First-principles data

Compound & System & Method & Vibrational frequency of O in the fixed host (lower of two modes across the path) [cm⁻¹] & Vibrational frequency of O in the fixed host (higher of two modes across the path) [cm⁻¹] \\
\hline
TS geometry for migration of atomic oxygen into the CoSi2(111) surface terminated by Si & 2.0 O atoms/nm², between its most stable site on the surface and that up to 2.58 Å deep & rev-vdW-DF2 & 370 & 640 \\